DFT results

We ran SevenNet-0 (machine-learned potential) on Ni3In2Bi2(001) [C2/m, monoclinic] (thickness t = 15.4 Å) and found that its surface energy is 0.56 J/m2.

When the (100) surface of CoNiB2 [C2/m] (7.2 Å film) is calculated with MACE-MPA-0 (machine-learned potential), the surface energy is 2.27 J/m2.

When the (11-20) surface of BeCdHgSe3 [P3m1] (8.1 Å film) is calculated with PBEsol, the surface energy is 0.17 J/m2.

We ran SevenNet-0 (machine-learned potential) on the (010) surface of PtPdSi2 [Pmc21] (12.2 Å film) and found that its surface energy is 1.27 J/m2.

We ran PET-MAD-S 1.6 (machine-learned potential) on the (100) surface of Ta5VC6 [C2/m] (6.6 Å film) and found that its surface energy is 1.39 J/m2.

When Sn(100) [Imma, orthorhombic] (thickness t = 11.5 Å) is calculated with PET-MAD-S 1.6 (machine-learned potential), the surface energy is 0.36 J/m2. Measurements on Sn (phase not stated) find a mean surface energy of 0.685 J/m² (at high temperature, zero creep).

We ran r²SCAN on GaAl3As4(11-20) [P-3m1, trigonal] (thickness t = 7.5 Å) (remark: doubtful: it includes the strain energy of another functional's geometry) and found that its surface energy is 0.36 J/m2.

We ran PET-OMat-S (machine-learned potential) on SnPb3Se2Te2(100) [C2/m, monoclinic] (thickness t = 21.6 Å) and found that its surface energy is 0.26 J/m2.

When θ-Al2O3(100) (thickness t = 17.4 Å) is calculated with PBE, the surface energy is 0.62 J/m2. Experiment gives Al2O3 (phase not stated) a mean surface energy of 0.905 J/m² (polycrystal).

When Zr2BC(10-10) [R-3m, rhombohedral] (thickness t = 4.8 Å) is calculated with PET-OMat-S (machine-learned potential), the surface energy is 2.32 J/m2.

We ran PBEsol on rocksalt LiCl(001) (thickness t = 7.6 Å) and found that its surface energy is 0.18 J/m2.

We ran rSCAN on Y2O3(010) [Pccn, orthorhombic] (thickness t = 18.2 Å) (remark: doubtful: it includes the strain energy of another functional's geometry) and found that its surface energy is 0.76 J/m2. Measurements on Y2O3 (cubic, Ia-3) find a mean surface energy of 1.66 J/m² (surface enthalpy).